formula  system  theory  remark  result
vacant O site near the boundary between non-crystalline HfO2 and non-crystalline In3GaZn2O8  2.9 Å into the amorphous In3GaZn2O8 from interface 1, total charge +1, reaction: H in the O vacancy → the vacancy + H on a nearby anion  HISS  one path at one site in one model; not checked against measurements  forward reaction barrier 1.40 eV
vacant O site near the boundary between non-crystalline Al2O3 and non-crystalline In3GaZn2O8  0.6 Å into the amorphous In3GaZn2O8 from interface 2, total charge +1, reaction: H in the O vacancy → the vacancy + H on a nearby anion  HISS  one path at one site in one model; not checked against measurements  forward reaction barrier 1.85 eV
O₂Si≡Si• centre near the SiO2/Si(111) interface  1.4 Å into the amorphous SiO2 from interface 1, total charge 0, reaction: Si• + NH3 → Si-NH2 + H  r2SCAN meta-GGA  one path at one site in one model; the released atom ends up bonded, not free; an end point may not be fully relaxed; more than one step, with one saddle converged; not checked against measurements  forward reaction barrier 0.13 eV
regular Ga-O bond near the interface of Al2O3 on Ga-terminated GaAs(001)  0.6 Å into the amorphous Al2O3 from interface 1, the upper cation-terminated (001) face of GaAs against Al2O3, total charge 0, reaction: Ga-O + H2 → Ga-H + H-O  r²SCAN+rVV10  one path at one site in one model; not checked against measurements  forward reaction barrier 0.92 eV; backward barrier 0.41 eV; energy difference between final and initial states, E_f − E_i 0.52 eV
S vacancy in the near-interface region of amorphous SiO2 on a single MoS2 layer  1.5 Å into the monolayer MoS2 from interface 1, total charge +1, reaction: H in the S vacancy → the vacancy + H on a nearby anion  r²SCAN+rVV10  one path at one site in one model; may include a change elsewhere in the stack; not checked against measurements  forward reaction barrier 1.66 eV; backward barrier 1.20 eV; energy difference between final and initial states, E_f − E_i 0.46 eV
•Si≡O_3 centre near the polar-face 4H-SiC/SiO2 interface  4.6 Å into the amorphous SiO2 from interface 1, the Si face, (0001), of 4H-SiC against SiO2, total charge 0, reaction: Si-H + NH3 → Si-NH2 + H2  r2SCAN meta-GGA  one path at one site in one model; an end point may not be fully relaxed; the path dips below its start; not checked against measurements  forward reaction barrier 1.87 eV; energy difference between final and initial states, E_f − E_i -0.49 eV
vacant O site near the boundary between non-crystalline Al2O3 and non-crystalline InGaZn4O7  1.0 Å into the amorphous InGaZn4O7 from interface 1, total charge +1, reaction: H in the O vacancy → the vacancy + H on a nearby anion  r2SCAN meta-GGA  one path at one site in one model; not checked against measurements  forward reaction barrier 1.70 eV; backward barrier 1.45 eV; energy difference between final and initial states, E_f − E_i 0.25 eV
regular In-O bond near the a-HfO2/a-In2O3 interface  0.5 Å into the amorphous In2O3 from interface 1, total charge 0, reaction: among the atoms of In-O + H2, a step that breaks In-O, In-O, In-O, In-O, In-O, In-O and H-H and forms In-O, In-O, In-O, In-H, In-H, In-O, In-O, In-O and O-H  HISS  one path at one site in one model; a more direct path may be much lower; may include a change elsewhere in the stack; not checked against measurements  forward reaction barrier 0.94 eV; backward barrier 1.88 eV
vacant O site near the boundary between non-crystalline SiO2 and non-crystalline InGaZnO4  0.7 Å into the amorphous InGaZnO4 from interface 2, total charge +2, reaction: H in the O vacancy + H on a nearby anion → the vacancy + H2  HISS  one path at one site in one model; may include a change elsewhere in the stack; not checked against measurements  forward reaction barrier 1.75 eV; backward barrier 0.66 eV; energy difference between final and initial states, E_f − E_i 1.09 eV
a regular Si-O bond near the interface of amorphous ZrO2 on amorphous SiO2  1.4 Å into the amorphous SiO2 from interface 1, total charge 0, reaction: Si-O + H2 → Si-H + H-O  HISS  one path at one site in one model; not checked against measurements  forward reaction barrier 4.17 eV
a Ge dangling bond (backed by three Ge) near the interface of GeO2 on Ge(001)  1.5 Å into the Ge from interface 2, total charge +1, reaction: Ge-H + H on an anion → bare Ge + H2  HSE06 hybrid DFT  one path at one site in one model; the reactants have a lower arrangement; not checked against measurements  forward reaction barrier 0.93 eV
an O vacancy near the interface of amorphous HfO2 on amorphous SiO2  1.2 Å into the amorphous HfO2 from interface 1, total charge +1, reaction: H in the O vacancy → the vacancy + H on a nearby anion  HISS  one path at one site in one model; not checked against measurements  forward reaction barrier 3.18 eV
an O vacancy near the interface of Si4O5N2 on Si(001)  1.9 Å into the amorphous Si4O5N2 from interface 1, total charge 0, reaction: Si-Si + H2 → Si-H + H-Si  RPBE  one path at one site in one model; not checked against measurements  forward reaction barrier 1.72 eV; backward barrier 2.06 eV; energy difference between final and initial states, E_f − E_i -0.34 eV
a Si dangling bond (backed by three Si) near the interface of HfO2/SiO2 on Si(001)  0.6 Å into the Si from interface 4, the lower (001) face of Si against SiO2, total charge 0, reaction: Si-H + H2O → Si-OH + H2  RPBE  one path at one site in one model; an end point may not be fully relaxed; the path dips below its start; not checked against measurements  forward reaction barrier 1.48 eV
non-defect O atom near the interface of a-InGa3Zn2O8 with an a-HfO2 overlayer  5.8 Å into the amorphous HfO2 from interface 1, total charge +1, reaction: O-H → H on another O, sought towards the channel's middle  HSE06 hybrid DFT  one path at one site in one model; an end point may not be fully relaxed; the reactants have a lower arrangement; not checked against measurements  forward reaction barrier 0.37 eV; energy difference between final and initial states, E_f − E_i 0.05 eV
O-vacancy defect near the Hf0.5Zr0.5O2(100) (orthorhombic)/SiO2 (amorphous) interface  0.3 Å into the orthorhombic Hf0.5Zr0.5O2 from interface 2, total charge +1, reaction: H in the O vacancy → the vacancy + H on a nearby anion  HSE06 hybrid DFT  one path at one site in one model; not checked against measurements  forward reaction barrier 2.15 eV; backward barrier 1.16 eV; energy difference between final and initial states, E_f − E_i 0.99 eV